Task: estimate the r²SCAN result for the (11-20) surface of Ti5BSb3 (P63/mcm).
Answer: surface energy 1.25 J/m²